| formula | system | theory | remark | result |
|---|---|---|---|---|
| solid Dy(C10H10F7O2)3(phen) (C10H10F7O2 has SMILES CC(C)(C)C(=O)C=C([O-])C(F)(F)C(F)(F)C(F)(F)F) | crystalline molecular solid, P21/c symmetry, primitive-cell Z = 4 | PBE0-D4//rev-vdW-DF2 | the same calculation in rev-vdW-DF2 missed its lab check on differences between like compounds | static sublimation energy without vibrational contributions 162.5 kJ mol⁻¹; estimated sublimation enthalpy ΔH$_{sub}$ at 298 K (static ΔE$_{sub}$ − 2RT) 157.6 kJ mol⁻¹; D4 dispersion contribution to the static sublimation energy 192.0 kJ mol⁻¹ |
| solid Nb(C9H18N)4 (C9H18N has SMILES CC(C)(C)C(=[N-])C(C)(C)C) | molecular crystal, space group Pnna, 4 formula units per primitive cell | r2SCAN+rVV10//rev-vdW-DF2 | the same calculation in rev-vdW-DF2 missed its lab check on differences between like compounds | static sublimation energy without vibrational contributions 179.1 kJ mol⁻¹; estimated sublimation enthalpy ΔH$_{sub}$ at 298 K (static ΔE$_{sub}$ − 2RT) 174.2 kJ mol⁻¹ |